First-principles data

## Heusler AuCuZn2
r2SCAN meta-GGA results
density: 11.49 g/cm³
energy above competing phases: 15 meV/atom
cohesive energy: 2.72 eV/atom
states at Fermi level: 0.23 per eV per atom